DFT results

F-terminated amorphous HfO2 (6.7 F nm⁻²), reaction F* + aniline → NHPh* + HF, slab cell with a surface area of 1.19 nm²; r2SCAN+rVV10 (remark: one patch of a glass that a learned potential made; the slab has a lower form); H-F distance at the transition state (a bond that the reaction forms): 0.94 Å; N-Hf distance at the transition state (a bond that the reaction forms): 2.46 Å; H-N distance at the transition state (a bond that the reaction breaks): 2.26 Å; F-Hf distance at the transition state (a bond that the reaction breaks): 2.34 Å; lower bound on the transition state's imaginary frequency: 291 cm-1; zero-point correction to the transition-state energy (relative to the separated reactants): 0.00 eV
amorphous Al2O3 with 7.2 OH per nm², reaction O-H* + WF6 → O-WF5* + HF, 1.11 nm² cell; r2SCAN+rVV10 (remark: one patch of a glass that a learned potential made; other bonds change too; the slab has a lower form); H-F distance at the transition state (a bond that the reaction forms): 1.01 Å; W-O distance at the transition state (a bond that the reaction forms): 1.85 Å; O-H distance at the transition state (a bond that the reaction breaks): 1.41 Å; W-F distance at the transition state (a bond that the reaction breaks): 2.74 Å; lower bound on the transition state's imaginary frequency: 99 cm-1; zero-point correction to the transition-state energy (relative to the separated reactants): 0.04 eV
SiO2(101) (α-cristobalite, 4.9 single silanols/nm²), reaction O-WF5* + H → O-WF4* + HF (ligand's removal by a hydrogen atom; following O-H* + WF6 → O-WF5* + HF; the grafted W is bonded to one O of the surface), lateral cell size 1.63 nm²; r2SCAN+rVV10; H-F distance at the transition state (a bond that the reaction forms): 1.43 Å; W-F distance at the transition state (a bond that the reaction breaks): 1.93 Å; lower bound on the transition state's imaginary frequency: 1100 cm-1